{"compound": "amorphous gallium zinc oxide (1:2 Ga:Zn) with one O replaced by N", "system": "charge state 0, bond lengths N–Ga 1.89 and 1.94 Å, N–Zn 1.95 Å", "method": "r2SCAN meta-GGA", "remark": "a learned potential made the glass", "Bader charge of that N [e]": -1.15}